First-principles data

[r2SCAN] Fe5Ge (space group P-3m1, trigonal), -1% biaxial strain in the (11-20) plane: density of states within about 0.2 eV of the Fermi energy = 0.648 states/eV per atom, spin polarization ratio near the Fermi energy = -37.54 %, maximum atom-resolved spin moment = 2.594 Bohr magnetons
[HSE06] Cr3NbHf2N6 (space group P3m1), at 10 GPa: computed energy band gap = 0.00 eV